We ran r2SCAN meta-GGA on the C_{O}–Mg_{Hf} complex in ferroelectric orthorhombic hafnium oxide (C1-symmetric defect at the 4-fold O site, q = +4) and found that its average distance between the defect C atom and 3 neighboring O atoms is 1.289 Å, its average distance between the defect Mg atom and 3 neighboring O atoms is 1.912 Å and its total spin magnetic moment is 0 Bohr magnetons.